Simulation summary

Formula & Symmetry & Case & Functional & Remark & Result \\
\hline
β-Si3N4 & P63/m & Mg on Si's site next to Ti on Si's site, net spin 0 μB at charge -2 and 1 μB at charge -3 & hybrid DFT (HSE06) & the pair isn't bound at some charges; such energies were too low in their lab check & Eem for electron capture at q = -2 (vertical, if radiative) 0.09 eV; E_opt (vertical), electron photoionization to the conduction band from charge -3 1.57 eV; vertical emission energy for radiative hole capture at charge state -3 4.19 eV; vertical excitation energy from the VBM to the defect level, initial charge state -2 5.67 eV \\
alpha-quartz SiO₂ & - & nearest-neighbor Sn_Si–Ge_Si pair, spin magnetic moments of 0 and 1 μB in charge states 0 and -1, respectively & hybrid DFT (HSE06) & the same atoms are lower as another defect; such energies were too low in their lab check & Eem for electron capture at q = 0 (vertical, if radiative) 0.24 eV; E_opt (vertical), electron photoionization to the conduction band from charge -1 3.78 eV; vertical emission energy for radiative hole capture at charge state -1 4.04 eV; vertical excitation energy from the VBM to the defect level, initial charge state 0 7.59 eV \\
diamond cubic Si & Fd3̄m, No. 227 & nearest-neighbor Se_Si–In_Si pair, spin magnetic moments of 0 and 1 μB in charge states +1 and 0, respectively & DD-r2SCAN & such values missed their lab check & Eem for electron capture at q = +1 (vertical, if radiative) 0.22 eV; E_opt (vertical), electron photoionization to the conduction band from charge 0 0.33 eV; vertical emission energy for radiative hole capture at charge state 0 0.82 eV; vertical excitation energy from the VBM to the defect level, initial charge state +1 0.93 eV \\
monoclinic ZrO₂ & - & Zrᵢ defect, spin magnetic moments of 0 and 1 μB in charge states +2 and +1, respectively & DD-r2SCAN & a lower electronic state was found; such values missed their lab check & Eem for electron capture at q = +2 (vertical, if radiative) 0.87 eV; E_opt (vertical), electron photoionization to the conduction band from charge +1 2.39 eV \\
4H-SiC & P63mc & Al on Si's site next to a vacancy of C, on the hexagonal site of C and the quasi-cubic site of Si, net spin 1 μB at charge 0 and 0 μB at charge -1 & HISS & the spin is unsure; such values missed their lab check & Eem for electron capture at q = 0 (vertical, if radiative) 0.31 eV; E_opt (vertical), electron photoionization to the conduction band from charge -1 1.50 eV; vertical emission energy for radiative hole capture at charge state -1 2.18 eV; vertical excitation energy from the VBM to the defect level, initial charge state 0 3.37 eV \\
monoclinic HfO₂ & - & nearest-neighbor V_Hf–W_Hf pair, spin-polarized, total moment 1 μB at charge state +1 and 0 μB at charge state 0, not the lowest-energy structure but a metastable one at charge state 0 & hybrid DFT (HSE06) & one charge is never the lowest (negative U); such energies were too low in their lab check & Eem for electron capture at q = +1 (vertical, if radiative) 2.29 eV; E_opt (vertical), electron photoionization to the conduction band from charge 0 5.37 eV \\
monoclinic Ga₂O₃ & - & Se_O defect, O site type: 3 × Ga at mean 1.91 Å, spin polarization 0 μB at q = +4 and 1 μB at q = +3, metastable minimum used for q = +4 & DD-r2SCAN & it has rearranged away from the named sites; a lower electronic state was found; one charge is never the lowest (negative U); an unsure charge correction; such values missed their lab check & Eem for electron capture at q = +4 (vertical, if radiative) 1.18 eV \\
cubic Y₂O₃ & - & N_O defect, spin-polarized, total moment 1 μB at charge state +4 and 2 μB at charge state +3, not the lowest-energy structure but a metastable one at charge state +3 & hybrid DFT (HSE06) & it has rearranged away from the named sites; one charge is never the lowest (negative U); a lower electronic state was found; such energies were too low in their lab check & Eem for electron capture at q = +4 (vertical, if radiative) 1.70 eV; E_opt (vertical), electron photoionization to the conduction band from charge +3 3.83 eV \\
α-Al2O3 & R-3c & C on O's site, net spin 1 μB at charge -1 and 0 μB at charge -2, in a metastable form at charge -2 & DD-r2SCAN & such values missed their lab check & Eem for electron capture at q = -1 (vertical, if radiative) 1.96 eV; E_opt (vertical), electron photoionization to the conduction band from charge -2 4.72 eV; vertical emission energy for radiative hole capture at charge state -2 5.43 eV; vertical excitation energy from the VBM to the defect level, initial charge state -1 8.19 eV \\
diamond-cubic Ge & - & nearest-neighbor In_Ge–Ga_Ge pair, spin magnetic moments of 1 and 0 μB in charge states -1 and -2, respectively & hybrid DFT (HSE06) & the pair isn't bound at some charges; such energies were too low in their lab check & Eem for electron capture at q = -1 (vertical, if radiative) 0.21 eV; vertical excitation energy from the VBM to the defect level, initial charge state -1 0.58 eV \\
zinc blende Si₀.₅Ge₀.₅ & F4̄3m, No. 216 & nearest-neighbor Hᵢ–Ga_Si pair, ordered alloy, total magnetic moment 1 μB for q = -1 and 0 μB for q = -2, metastable configuration for q = -1 & hybrid DFT (HSE06) & one charge is never the lowest (negative U); the pair isn't bound at some charges; depends on the cell's size; such energies were too low in their lab check & Eem for electron capture at q = -1 (vertical, if radiative) 0.51 eV; E_opt (vertical), electron photoionization to the conduction band from charge -2 0.73 eV; vertical emission energy for radiative hole capture at charge state -2 0.36 eV; vertical excitation energy from the VBM to the defect level, initial charge state -1 0.58 eV \\
MgO & Fm3̄m, No. 225 & Tc_Mg defect, spin magnetic moments of 2 and 1 μB in charge states +1 and 0, respectively & DD-r2SCAN & such values missed their lab check & Eem for electron capture at q = +1 (vertical, if radiative) 2.11 eV; E_opt (vertical), electron photoionization to the conduction band from charge 0 4.67 eV; vertical emission energy for radiative hole capture at charge state 0 3.95 eV; vertical excitation energy from the VBM to the defect level, initial charge state +1 6.51 eV \\
HfZrO4 & Pc & Ti on Hf's site, net spin 2 μB at charge +2 and 1 μB at charge +1 & DFT (r2SCAN) & the same atoms are lower as another defect; one charge would lose its carrier to a band; such energies were too low in their lab check & Eem for electron capture at q = +2 (vertical, if radiative) 3.73 eV \\
InGaZnO4 & P2/m & Mg on Zn's site next to a vacancy of Zn, with its cations ordered, net spin 1 μB at charge -1 and 0 μB at charge -2 & DD-r2SCAN & one charge is never the lowest (negative U); such values missed their lab check & Eem for electron capture at q = -1 (vertical, if radiative) 0.72 eV; E_opt (vertical), electron photoionization to the conduction band from charge -2 3.37 eV; vertical emission energy for radiative hole capture at charge state -2 0.71 eV; vertical excitation energy from the VBM to the defect level, initial charge state -1 3.36 eV \\
3C-GaP & - & Li_Ga defect, spin magnetic moments of 1 and 0 μB in charge states -1 and -2, respectively & HISS & such values missed their lab check & Eem for electron capture at q = -1 (vertical, if radiative) 1.54 eV; vertical excitation energy from the VBM to the defect level, initial charge state -1 1.00 eV \\
BN & F-43m & vanadium (V, which isn't a vacancy) on B's site, net spin 1 μB at charge +1 and 2 μB at charge 0 & hybrid DFT (HSE06) & such energies were too low in their lab check & Eem for electron capture at q = +1 (vertical, if radiative) 3.34 eV; E_opt (vertical), electron photoionization to the conduction band from charge 0 4.39 eV; vertical emission energy for radiative hole capture at charge state 0 1.40 eV; vertical excitation energy from the VBM to the defect level, initial charge state +1 2.45 eV \\